formula & symmetry & case & theory & remark & result \\
\hline
rhombohedral Ba3Mn2O8 & R-3m & - & r2SCAN+rVV10 & - & K0 84 GPa \\
luzonite-type InGa3P4 & P-43m & - & r2SCAN & - & calculated Eg 1.60 eV \\
HoMoC2 & Pnma & - & r2SCAN & - & mass per unit volume 9.23 g/cm3; signed distance to the hull of all other phases (positive above) 21 meV/atom; DOS(EF) 0.34 per eV per atom \\
hexagonal K2Ca2Si2O7 & P6_3/mcm & - & r2SCAN & - & mass per unit volume 2.76 g/cm3; signed distance to the hull of all other phases (positive above) 61 meV/atom; cohesive energy 5.60 eV/atom \\
triclinic Y8MnSc7O24 & P-1 & - & r2SCAN0 & - & V/N 12.0 Å3/atom \\
orthorhombic Nb3PN & Cmcm & - & r2SCAN & - & ΔEf -1.05 eV/atom \\
monoclinic AgAuTeSe3 & P2_1/m & - & r2SCAN+rVV10 & - & V/N 24.4 Å3/atom \\
stannite CuZn2GaSe4 & I-42m & - & HSE06 with spin-orbit coupling where it matters, at 300 K & - & hole density-of-states effective mass (HSE06) 0.69 m_e \\
orthorhombic BaZn2O3 & Immm & - & r2SCAN & - & mass per unit volume 6.59 g/cm3; signed distance to the hull of all other phases (positive above) 23 meV/atom; cohesive energy 4.28 eV/atom \\
(101)-oriented monoclinic Ti3MoB4 surface & Pm & - & r2SCAN & - & γ_surf 3.33 J/m2 \\
orthorhombic CuMg2AlSe4 & Pmn2_1 & carriers: holes & HSE06 with spin-orbit coupling where it matters, at 300 K & - & hole density-of-states effective mass (HSE06) 1.75 m_e \\
Li24Nb7VO32 & R3m & - & r2SCAN & - & V/N 9.1 Å3/atom \\
tetragonal Zn5Al2S8 & I-4m2 & - & r2SCAN & - & hydrogenic donor binding energy 51.9 meV; effective Bohr radius of a hydrogenic donor 16.7 Å; effective static dielectric constant seen by a point charge 8.3 \\
rhombohedral La4Ir2I & R-3m & - & r2SCAN+rVV10 & - & K0 36 GPa \\
monoclinic CrNi15Sb4 & P2_1/m & - & r2SCAN & - & V/N 12.2 Å3/atom \\
hexagonal Hf7Rh3 & P6_3mc & - & r2SCAN & - & ΔEf -0.54 eV/atom \\
monoclinic NaGaP & C2/m & - & r2SCAN & - & electronic contribution to the dielectric constant from r2SCAN 9.32 \\
triclinic CaZrGeO5 & P-1 & - & G0W0@r2SCAN (with r2SCAN's spin-orbit coupling added) & - & calculated minimum direct band gap (G0W0+SOC) 6.45 eV; calculated Eg,dir − Eg (G0W0+SOC) 0.06 eV \\
(111)-oriented cubic LiPdPt6 surface & Fm-3m & - & RPBE & on the LiPt3 side of (111), nearest to Pt & DFT-RPBE O2 dissociation barrier starting from the gas-phase molecule 0.03 eV \\
(001)-oriented tetragonal Ti2WIn surface & P4/mmm & - & r2SCAN & - & γ_surf 1.59 J/m2 \\
hexagonal MnPd5 & P-62m & - & r2SCAN & - & average vacancy-set energy 1.18 eV \\
cubic Ti3SbH & Pm-3m & - & PBEsol & - & mass per unit volume 6.39 g/cm3; signed distance to the hull of all other phases (positive above) -14 meV/atom; DOS(EF) 1.04 per eV per atom \\
monoclinic Sc2Si2O7 & P2_1/m & - & HSE06 & - & calculated Eg 6.61 eV \\
monoclinic Zr2Te3 & C2/m & - & r2SCAN+rVV10 & - & V/N 28.1 Å3/atom \\
(130)-oriented orthorhombic Ni5Si2 surface & Cccm & spin polarization neglected & r2SCAN & - & γ_surf 1.94 J/m2 \\
rhombohedral Zr2ReFe3 & R-3m & - & r2SCAN & - & net magnetization 0.00 μB/atom \\
orthorhombic SrCaRu2O6 & Pmc2_1 & - & r2SCAN & - & K0 191 GPa \\
cubic Pd3S4 & Fd-3m & - & RPBE & on (331) & RPBE electric double-layer capacitance 13.5 μF/cm²; RPBE potential of zero charge U_PZC 0.45 V \\
monoclinic SnTaNbO6 & Cm & - & HSE06 & - & calculated Eg 3.11 eV \\
tetragonal Ga2BiP & I-42d & lithium-on-gallium substitution & the study of a defect (r2SCAN, against HSE06's band edges) & - & defect formation energy at mid-gap under the most favorable growth conditions 1.33 eV \\
(01-11)-oriented trigonal Ba6PtTi5O18 surface & P3m1 & - & r2SCAN & may be polar & γ_surf 1.19 J/m2 \\
(010)-oriented orthorhombic Mn5Fe surface & Cmmm & - & r2SCAN & - & oxygen adsorption energy calculated with the r²SCAN functional -1.611 eV \\